crystal & symmetry & functional & remark & formation energy [eV/atom] \\
\hline
La2Rh3Hg & R-3m & PET-MAD-S 1.6 (machine-learned potential) & - & -0.6 \\
tetragonal AlMn8 & I4/mmm, tetragonal & DFT (r2SCAN) & doubtful: it includes the strain energy of another functional's geometry & 0.2 \\
trigonal Mo3SSe7W & P3m1, trigonal & hybrid DFT (HSE06) & doubtful: it includes the strain energy of another functional's geometry & -0.7 \\
LaPd4Al2 & I4/mmm & DFT (LDA) & doubtful: it includes the strain energy of another functional's geometry & -0.8 \\